transition-state theory with Eckart tunneling on CCSD(T)//ωB97X-D3(BJ) predicts that the vapor-phase conversion of SiCl$_{4}$ and SiH$_{3}$N(CH$_{3}$)$_{2}$ into SiCl$_{3}$N(CH$_{3}$)$_{2}$ and SiH$_{3}$Cl by exchange of ligands (remark: not checked against measurements; part of the path wasn't followed, so the barrier may be higher) has a log₁₀ of the rate coefficient in cm³ molecule⁻¹ s⁻¹ at 100 °C in the high-pressure limit of -26.7, a log₁₀ of the rate coefficient in cm³ molecule⁻¹ s⁻¹ at 200 °C in the high-pressure limit of -24.4, a log₁₀ of the rate coefficient in cm³ molecule⁻¹ s⁻¹ at 300 °C in the high-pressure limit of -22.9 and a log₁₀ of the rate coefficient in cm³ molecule⁻¹ s⁻¹ at 400 °C in the high-pressure limit of -21.8.

transition-state theory on CCSD(T)//PBE0-D3(BJ) gives the gas-phase reaction Ca(dmap)2 + H2O → Ca(OH)(dmap) + Hdmap (dmap: 1-dimethylamino-2-propoxo) (remark: not checked against measurements; the saddle lies below the separated products; the reactants first form a complex; the barrier from the reactants' complex may be much higher) a log10(k$_{obs}$/s⁻¹) under pseudo-first-order conditions, 100 Pa co-reactant, 200 °C of 2.6, a log10(k$_{obs}$/s⁻¹) under pseudo-first-order conditions, 100 Pa co-reactant, 300 °C of 3.8 and a log10(k$_{obs}$/s⁻¹) under pseudo-first-order conditions, 100 Pa co-reactant, 400 °C of 4.6.

PBEsol ΔSCF on HSE06 geometries gives a Si atom (bonded to 1 H at 1.49 Å, 1 O at 1.64 Å and 2 Si at 2.32 to 2.47 Å; bonded to the added H; 1.5 Å into the Si from the interface) at interstitial H (charge 0; spin moment 1 μB; 1.9 Å into the Si from the interface) in a stack of SiO2 on Si(001) (model 2) (remark: atoms' shifts narrowly missed their lab check; one small model of the interface; the mean of any spin-split line; the frozen core made Si's shifts 12% too large in test molecules) a Si 2p binding energy shift with respect to the average in the interior of defect-free silicon of 0.94 eV.

r2SCAN meta-GGA predicts that Ti at the coincidence interface of Ru(0001) with bcc Ta(110) (one impurity atom per 0.76 nm², near-coincidence match of 6:5 surface cells, in-plane rotation 19.5°, misfit accommodated by straining the tantalum 0.2% and -1.8%) (remark: this method missed its lab check; an idealized interface, with no sites tried inside the Ta; the conductor would break within itself first) has a Rice-Wang change in work of separation per solute atom, solute on the Ta fracture surface (negative if embrittling) of 1.69 eV and a ΔW$_{sep}$ (solute on the Ta fracture surface) of 0.36 J m-2.

PBEsol ΔSCF on r2SCAN+rVV10 geometries gives a surface O atom (bonded to Si, and to Si of the adsorbate; 0.4 Å below the adsorbate-free surface's top heavy atom) beside the adsorbed product of the step O-H* + SiMe3(OMe) → O-SiMe2(OMe)* + CH4 on amorphous SiO$_{2}$ with 4.1 OH groups/nm² (0.69 nm⁻² coverage) (remark: its lab check passed, but had no case like this; one small patch, and a learned potential made the glass; the surface is metastable, as it has a lower form; the product may have lower forms) a binding energy E$_{b}$ of the oxygen 1s level with respect to the vacuum level of the surface without adsorbates (calibrated to one measured line) of 537.82 eV and an O 1s binding energy shift relative to the substrate peak of -0.34 eV.

ωB97M-V without VV10//ωB97X-D3(BJ) predicts that gaseous ZnCl2(NH3) (name: amminedichlorozinc) (remark: not checked against measurements) has a rotationally averaged electronic polarisability in the static limit of 9.66 Å³.

r2SCAN+rVV10 gives the reaction SiH2Cl2(g) → SiHCl2* + H* (dissociative adsorption) at neighbouring atoms of two dimers in one row (bare Si and bare Si) on otherwise H-covered Si(001)-2×1 (2.36 nm² cell) a difference in zero-point energy between the transition state and the adsorbed state of -0.05 eV, a zero-point correction to E$_{TS}$, with the separated reactants as the zero of energy of -0.04 eV, a zero-point energy correction to the adsorption energy before reaction of 0.00 eV and a zero-point energy correction to the reaction energy from the separated reactants to the product of 0.02 eV.

r2SCAN+rVV10 gives SiH$_{4}$ adsorbed on a bare NiSi(010) slab, Pnma convention with the shortest lattice constant along b (coverage 0.89 per nm², reacted: split into SiH3 (on Ni and Si) and H (on Si), 1 Si-H bond opened) (remark: not checked against measurements; the thin slab distorts; the surface is metastable, as it has a lower form; other products may be lower) a reactive adsorption energy from the gas (negative if exothermic) of -1.75 eV.

optB88-vdW on rev-vdW-DF2 geometries predicts that an ordered monolayer of C6H6O (R-OH → RO* + ½ H2, R = phenyl) on bare Cu(111) (3.64 molecules per nm², 1 per cell) (remark: not checked against measurements; noisy by about 0.05 eV) has a work function of the surface without the monolayer of 5.08 eV.

binary-encounter-Bethe (BEB) theory on Hartree-Fock orbitals with an ωB97M-V threshold gives gaseous GeH2F2 (name: difluorogermane) (remark: not checked against measurements) an incident electron energy at maximum ionization cross section of 98 eV.

rev-vdW-DF2 predicts that the reaction Ti(N(CH3)2)4* → Ti(N(CH3)2)3* + N(CH3)2* on Al-terminated γ-TiAl(110) (remark: this method puts whole depositions too far uphill) has a ΔE$_{r}$ (each adsorbed species calculated separately) of -1.29 eV.

r2SCAN with HSE06 band edges gives a phosphorus-on-cadmium substitution (P$_{Cd}$) in cubic CdS (space group #216) (remark: an unsure finite-size correction) a no-phonon line energy for electron trapping by the defect in charge state +3 of 1.10 eV, a Franck–Condon shift for electron capture at charge +3 of 0.67 eV, an average phonon energy for electron capture in charge state +3 of 21 meV, a lower bound on the Huang–Rhys factor S for electron capture in charge state +3 of 32.4 and a classical electron capture barrier for charge state +3 of 0.07 eV.

ωB97M-V//ωB97X-D3(BJ) predicts that the gas-phase dissociation 1-C4H8⁺ → CH3CH2CHCH + H⁺ (parent molecule: 1-butene) (remark: not checked against measurements) has a 0 K dissociation energy of 8.88 eV.

HSE06 hybrid DFT predicts that an aluminum–fluorine defect pair (Al$_{Hf}$–F$_{i}$) in monoclinic HfO$_{2}$ (space group #14) (charge -1, spin 1/2, about C1 symmetry, nucleus: O with 1 O at 2.07 Å, 3 Hf at 2.19 to 2.24 Å and 1 F at 2.36 Å, part of the defect and with the most spin) (remark: this charge is never the stable one) has a p-orbital spin population in the atom's PAW sphere of 0.525 electrons.

B2GP-PLYP-D3(BJ)//ωB97X-D3(BJ) gives the gas-phase DI process e⁻ + BF(OH)$_{2}$ → 2e⁻ + BF(OH)⁺ + OH (remark: not checked against measurements) a thermochemical threshold at 0 K of 13.88 eV.

rev-vdW-DF2//r2SCAN+rVV10 predicts that the reaction Zn(SCH3)* + F* → Zn vacancy + ZnF(SCH3)(g) at a top Zn atom (originally bonded to 4 F and 1 O) on fluorinated wurtzite ZnO (10$\bar{1}$0) surface with an F coverage of 11.9 nm⁻² (surface unit cell of 1.34 nm²) (remark: not checked against measurements; the surface is metastable, as it has a lower form) has an energy change on desorption of the etch product of 2.64 eV.

B2GP-PLYP-D3(BJ)//ωB97X-D3(BJ) predicts that the reaction W(CO)(NH$_{3}$)(g) → W(NH$_{3}$)(g) + CO(g) (remark: not checked against measurements) has a BDE at 0 K of 1.64 eV.

HISS predicts that interstitial H near the Al$_{2}$O$_{3}$/GaN(0001) interface (amorphous Al$_{2}$O$_{3}$ side of interface 2, 4.6 Å in, GaN N face (000$\bar{1}$), bonds to 1 O when q = +1, to 1 Al when q = -1) (remark: one site in one model; one charge is only metastable; its depth differs with its charge; the same calculation in HSE06 missed its lab check) has a +1/0 trap level above the GaN valence band edge of 5.15 eV.

transition-state theory with Eckart tunneling on r2SCAN-D4//ωB97X-D3(BJ) predicts that the gas-phase protolysis NbCl5 + CH3CH(CH3)OH → Nb(CH3CH(CH3)O)Cl4 + HCl (remark: the same calculation in ωB97M-V missed its lab check on rates; overstated, as the saddle lies below the reactants) has a log₁₀ of the rate coefficient in cm³ molecule⁻¹ s⁻¹ at 100 °C in the high-pressure limit of -12.5, a log₁₀ of the rate coefficient in cm³ molecule⁻¹ s⁻¹ at 200 °C in the high-pressure limit of -13.1, a log₁₀ of the rate coefficient in cm³ molecule⁻¹ s⁻¹ at 300 °C in the high-pressure limit of -13.4 and a log₁₀ of the rate coefficient in cm³ molecule⁻¹ s⁻¹ at 400 °C in the high-pressure limit of -13.6.

LAK + Boltzmann transport with a constant relaxation time gives TaPt3 (space group P21/m) (r2SCAN structure, axes a < b < c) (remark: the same calculation in r2SCAN missed its lab check on Hall coefficients for a constant mean free path; a component's sign depends on the scattering that is assumed; so anisotropic that a polycrystal's value can lie far from the mean) a direction-averaged ordinary low-field Hall coefficient R$_{H}$ at 295 K (negative for electrons) of -0.500 ×10⁻¹⁰ m³/C.

B3LYP-D4/C-PCM predicts that the second transition state in the aqueous cleavage of the Si-O bond of SiH2(OSiH3)-OSiH3 (a cluster model of hydrogen silsesquioxane) by acid hydrolysis with H3O⁺ (3 further explicit waters, etchant at 1 mol/L, associative path; at this point: Si-O breaks and H transfer) has a length of the Si–O bond to the leaving group of 2.063 angstrom and an imaginary frequency magnitude of 510 cm-1.

DFT (PBEsol) gives sphalerite-structure Al$_{0.75}$Sc$_{0.25}$N:Ga (33.3 at.% of cations) (0 GPa, Al$_{20}$Ga$_{16}$Sc$_{12}$N$_{48}$ quasirandom supercell, single configuration) (remark: the same calculation in HSE06 missed its lab check) a calculated energy gap (counting any defect levels) of 3.0 eV.

r2SCAN-D4//ωB97X-D3(BJ) gives the gas-phase dissociative electron attachment e⁻ + ZnHPh → ZnH⁻ + Ph (remark: not checked against measurements) a thermochemical threshold at 0 K of 2.52 eV.

PBE0-D3(BJ)//ωB97X-D3(BJ) predicts that the gas-phase dissociative ionization e⁻ + AlCl(OMe) → AlCl⁺ + OCH3 + 2 e⁻ (remark: not checked against measurements) has a thermochemical threshold at 0 K of 11.88 eV.